initially bare anatase TiO2(101), after adsorbing 5.2 HBr per nm², 1.16 nm² cell by RPBE//r²SCAN+rVV10 -> vacuum-level shift ΔE_vac from the unmodified surface, with the slab-interior potential as reference 0.81 eV
rearranged NH2- and NH-terminated amorphous Si3N4 surface in which 3.4 NH2 groups per nm² have been replaced by bromine, lateral cell area of 1.16 nm² by HSE06//r²SCAN+rVV10 (remark: a rebuilt layer, which a real surface needn't reach; one patch of a glass that a learned potential made) -> vacuum-level shift ΔE_vac from the unmodified surface, with the slab-interior potential as reference 1.20 eV
Si(100)-(2×1), with one H on each dimer atom, after adsorbing 1.7 HF per nm², 1.18 nm² cell by r²SCAN+rVV10 (remark: a rebuilt layer, which a real surface needn't reach; this method missed its lab check on level shifts) -> vacuum-level shift ΔE_vac from the unmodified surface, with the slab-interior potential as reference 0.22 eV
a-HfO2 (initially 6.7 OH/nm²) with 5.0 OH/nm² replaced by F, lateral cell area of 1.20 nm² by rev-vdW-DF2//r²SCAN+rVV10 (remark: a rebuilt layer, which a real surface needn't reach; one patch of a glass that a learned potential made) -> vacuum-level shift ΔE_vac from the unmodified surface, with the slab-interior potential as reference 1.36 eV